DFT results

[r2SCAN+rVV10] non-crystalline SiO2 of normal mass density from a bond-switching simulation, one H2 molecule, one amorphous cell, at the diffusion path's bottleneck, nearest atom 2.37 Å from its center in the gas-free matrix, minimum penetrant–matrix distance H–O 2.23 Å (remark: this method missed its lab check on average over such films; the glass is a bond-switching model; what the saddle joins is unconfirmed): permeation energy barrier ΔE_perm (top of the easiest pathway through the glass, with the free gas as zero) = 0.13 eV, diffusion barrier (highest point on the lowest-barrier path through the glass, relative to the lowest-energy site) = 0.26 eV, ZPE correction to the activation energy of permeation = 0.11 eV